First-principles data

Calculations on the gas-phase ion-pair formation e⁻ + Mo(tBu)Cl5 → Mo(tBu)Cl4⁺ (as loosely held pieces) + Cl⁻ + e⁻ with ωB97M-V//ωB97X-D3(BJ) (remark: not checked against measurements; far from the other functionals; the neutral has a lower form) yield a minimum energy thermochemically required for the reaction at 0 K of 4.42 eV.
With B2GP-PLYP-D3(BJ)//ωB97X-D3(BJ), we obtain for the gas-phase dissociative ionization e⁻ + SiEtCl3 → SiEtCl2 + Cl⁺ + 2 e⁻ (remark: not checked against measurements) a minimum energy thermochemically required for the reaction at 0 K of 17.62 eV.
With ωB97M-V//ωB97X-D3(BJ), we obtain for the gas-phase DEA reaction SiH2I2 + e⁻ → SiH2I + I⁻ (remark: not checked against measurements) a minimum energy thermochemically required for the reaction at 0 K of 0.12 eV.
With r2SCAN-D4//ωB97X-D3(BJ), we obtain for the gas-phase DEA reaction InCl(OH) + e⁻ → In(OH) + Cl⁻ (remark: not checked against measurements) a minimum energy thermochemically required for the reaction at 0 K of -1.36 eV.
With PBE0-D3(BJ)//ωB97X-D3(BJ), we obtain for the gas-phase ion-pair formation e⁻ + HfCp2(OH) → HfCp2⁺ + OH⁻ + e⁻ (remark: not checked against measurements) a minimum energy thermochemically required for the reaction at 0 K of 9.07 eV.
Calculations on the gas-phase dissociative electron attachment e⁻ + WO(OMe) → W(OMe) + O⁻ with PBE0-D3(BJ)//ωB97X-D3(BJ) (remark: not checked against measurements; a ground state's spin is unsure) yield a minimum energy thermochemically required for the reaction at 0 K of 6.39 eV.
Calculations on the gas-phase dissociative ionization e⁻ + Mo(NtBu) → Mo⁺ + NtBu + 2 e⁻ with r2SCAN-D4//ωB97X-D3(BJ) (remark: not checked against measurements; a ground state's spin is unsure) yield a minimum energy thermochemically required for the reaction at 0 K of 10.34 eV.
With PBE0-D3(BJ)//ωB97X-D3(BJ), we obtain for the gas-phase dissociative electron attachment e⁻ + BOI → BI + O⁻ (remark: not checked against measurements) a minimum energy thermochemically required for the reaction at 0 K of 7.14 eV.